Simulation summary

Task: estimate the DFT-HSE06 result for rhombohedral BePtO3 (R-3c).
Answer: theoretical band gap 2.66 eV

Task: estimate the DFT-HSE06 result for orthorhombic zinc germanium nitride (Pca2_1).
Answer: theoretical band gap 3.09 eV
In the lab, ZnGeN2 (Pna21) shows a band gap of 3.4 eV (photoluminescence).

Task: estimate the DFT-HSE06 result for Si10C9 (C222).
Answer: theoretical band gap 1.62 eV

Q: What does DFT-r2SCAN give for orthorhombic Sc3Zr2N5 (Immm)?
A: The theoretical band gap is 0.00 eV.